DFT results

* NiAl (Pm-3m), O at a vacancy of Ni near Ni on Al's site: GGA-PBEsol (remark: not checked against measurements) formation energy relative to that of off-center O on Al's site -1.39 eV